W_Ti in C49-TiSi2(021) (Si termination, site depth 1.0 Å), axes labelled so that a < c < b; r2SCAN+rVV10 on rescaled rev-vdW-DF2 geometries (remark: the same calculation in rev-vdW-DF2 missed its lab check on pure metals; the real surface would probably be partly covered by its own adatoms); substitution energy E_sub (W on the Ti site, elemental solid reference states) 1.20 eV; energy of the impurity at this site relative to the same kind of site 4.5 Å deep (negative means more stable here) -0.42 eV
reaction Ru(cymene)(chd)* → Ru(cymene)* + chd* on Ru(10-15) precovered with 5.9 CO per nm², 1.69 nm² cell, chd: 1,3-cyclohexadiene, cymene: p-cymene; harmonic transition-state theory on rev-vdW-DF2 (remark: this method missed its lab check on clean surfaces' barriers; any barrier to entering the layer is left out; may be too fast, as any rise to the separated fragments isn't counted); log10(sr) at 300 °C, with sr the reactive sticking coefficient without blocking by the layer 0.0
ZrSi2 (Cmcm), W migration by the vacancy mechanism, on Zr's site, paired with a vacancy of Zr, axes c < a < b; DFT (r2SCAN); Q_Bader(W), lowest-energy state 0.36 e; W magnetic moment in the lowest-energy configuration 0 μ_B; defect-induced volume change upon relaxation, lowest-energy state -17.9 Å3; minimum W-Si distance in the ground state 2.59 angstrom
O interstitial in amorphous In-Ga-Zn-O (In:Ga:Zn = 10:1:1), site hosting a peroxo group at defect charge 0, each O bound to two In (2.17, 2.21 Å for one and 2.16, 2.24 Å for the other), Fermi level at the bottom of the conduction band, with respect to 1/2 O2; HSE06 (relaxed in HSE06) (remark: a learned potential made the glass; not checked against measurements, and a related check on crystals missed; one site in one model; includes a lasting rearrangement of the glass); formation energy in charge state 0 0.48 eV
interstitial O near the interface of Hf0.5Zr0.5O2/SiO2 on Si(001), 0.1 Å into the Si from interface 4, the lower (001) face of Si against SiO2, bonded to 2 Si at charge 0, bonded to 2 Si at charge -2; TASK (remark: one site in one model; one charge is only metastable; the defect moves or rebonds away from this site; not converged with the cell's size; the same calculation in HSE06 missed its lab check); 0/-1 trap level above the silicon valence band edge 2.00 eV
fluorinated monoclinic HfO2(001), with 7.6 bridging F per nm², then modified (added HF: 0.9 per nm²), recoil ejection of F from the surface, PKA: outermost F with 1 F–Hf bond to the surface, E_PKA = 8.155 eV, direction: outward normal, cell: 1.06 nm², temperature: 0 K, one trajectory; r2SCAN molecular dynamics (remark: the fragment may still share charge with the slab where its flight was stopped); restoring force on F at 6.09 fs 3.31 eV/Å; restoring force on F at 12.93 fs 2.75 eV/Å; restoring force on F at 19.37 fs 2.11 eV/Å; restoring force on F at 28.06 fs 1.50 eV/Å; restoring force on F at 37.06 fs 0.93 eV/Å; restoring force on F at 47.56 fs 0.61 eV/Å
clean (111) surface of nickel, etch step CHF3(g) → CHF2 (on 1 Ni) + F (on 3 Ni) (CHF3 breaking its C-F bond), lateral cell area of 0.83 nm²; r2SCAN+rVV10; ΔE_ZPE for the barrier measured from the adsorbed state -0.12 eV; change in zero-point energy from the separated reactants to the transition state -0.11 eV; zero-point correction to the adsorption energy before reaction 0.01 eV; ZPVE correction to ΔE_rxn (product relative to separated reactants) -0.07 eV
fluorinated anatase TiO2(101) (10.3 F nm⁻²), top Ti atom (originally bonded to 4 O and 2 F) carrying 2 NMe2 (the surface has 2 F fewer), lateral cell area of 1.16 nm²; r2SCAN+rVV10 (remark: a state may be metastable); atomic charge of Ti from Bader analysis 2.21 e; summed ligand Bader charge -0.66 e; Δz(Ti), outward positive 0.30 angstrom; shortest titanium–surface bond length 1.94 angstrom; remaining surface coordination of the Ti atom, ligands excluded 4
the reaction Al(CH3CH(CH2)CH3)2(CH2CHCH2)* → Al(CH3CH(CH2)CH3)2* + CH2CHCH2* on Al-terminated Ni2Al3(10-11); rev-vdW-DF2 (remark: this method missed its lab check); Ea from the adsorbed reactant 0.06 eV; transition-state energy referenced to the vapour-phase reactant -2.38 eV
4H-SiC, Sc-C pair (Sc(Si)–C(i)), cubic-like Si lattice site (k), N↑ − N↓ = 1 at charge 0 and 0 at charge -1 (moments in μB), local-minimum but not lowest-energy structure at charge -1; hybrid DFT (HSE06) (remark: such barriers missed their lab check, and real ones can be far lower); classical electron capture barrier at charge 0 from the configuration coordinate diagram 0.14 eV; Marcus barrier for conduction-band electron capture by the 0 charge state 0.12 eV; Marcus barrier for hole capture in charge state -1 0.94 eV
Ti3SiC2 (P63/mmc), vacancy-mediated Ir diffusion, substituting for Si, as a complex with a vacant Si site; DFT (r2SCAN); QTAIM (Bader) net atomic charge of Ir at the saddle point -1.98 e; μ(Ir) at the transition state 0 μ_B; relaxation volume at the saddle point 6.5 Å3; closest Ir-Si contact in the saddle-point configuration 2.39 angstrom; closest Ir-Ti contact in the saddle-point configuration 2.62 angstrom
zincblende AlAs, Si-Te pair (Si(Al)–Te(As)), charge 0, C3v symmetry, local vibrational mode: the highest of 3, 2-fold degenerate, in a phonon gap; DFT (r2SCAN); mode kinetic energy fraction on the defect Si 0.26; mode kinetic energy fraction on Al at 2.93 Å from the defect Si atom (higher value of 2 such neighbors) 0.11; mode kinetic energy fraction on Al at 2.94 Å from the defect's Si 0.10; KE(Al)/KE(mode) for Al at 2.93 Å from defect Si (lower ratio of 2 such atoms) 0.10
ordered Ga0.875Al0.125As (F-43m), interstitial Ta atom (Ta(i)), ordered structure, atoms exchanged with the bulk elements; rev-vdW-DF2 with HSE06 band edges (remark: a lower state may be missing; not checked against measurements); defect formation energy at mid-gap 3.91 eV; thermodynamically stable charge state at EF = E_VBM + Eg/2 1 e
the first transition state in the aqueous cleavage of the Si-N bond of Si(NH2)(OH)2-NHSiH3 (a cluster model of silicon nitride) by HF with H3PO4, 3 further explicit waters, etchant at 1 mol/L, its parts already together, associative path; at this point: Si-O forms; ωB97M-V/SMD//B3LYP-D4; Wiberg bond index (WBI) for the Si-N bond to the departing group 0.80; IAO atomic charge at the Si centre 1.87 e; IAO charge q(N) of the leaving atom -1.19 e; Wiberg bond index (WBI) for the incipient Si–O bond 0.07
interstitial O near the interface of SiO2 with GaN of either polarity, 0.2 Å into the GaN from interface 1, the Ga face, (0001), of GaN against SiO2, bonded to 4 Ga at charge +2, bonded to 3 Ga at charge -2; hybrid DFT (HSE06) (remark: one site in one model; the defect moves or rebonds away from this site; its depth differs with its charge); integrated spin density in charge state +1 1 μ_B; O–Ga bond length, the shortest bond of the O atom, in charge state +1 1.995 angstrom; intrinsic atomic orbital charge, O atom, q = +1 -0.70 e; largest Hirshfeld atomic magnetic moment, on N, in charge state +1 0.57 μ_B
Os (P63/mmc), (10-10) cleavage, split where the atomic layer spacing is 1.58 Å; DFT (r2SCAN) (remark: r2SCAN probably overstates the clean faces' magnetism); traction at a rigid opening displacement of 0.15 Å 30.5 GPa; traction at a rigid opening displacement of 0.3 Å 47.1 GPa; traction at a rigid opening displacement of 0.45 Å 54.2 GPa; traction at a rigid opening displacement of 0.56 Å 55.5 GPa; traction at a rigid opening displacement of 0.6 Å 55.3 GPa; traction at a rigid opening displacement of 0.8 Å 50.7 GPa